| formula | space group | case | functional | result |
|---|---|---|---|---|
| Pd2Au3CuSn6 | P-3m1 | - | r2SCAN+SOC | electronic DOS in a window of about ±0.4 eV centered on the Fermi energy 0.356 states/eV per atom |
| HfPt3Pd4 (010) surface | Immm | film 6.0 angstroms in thickness | hybrid DFT (HSE06) | electronic DOS in a window of about ±0.2 eV centered on the Fermi energy 0.517 states/eV per atom |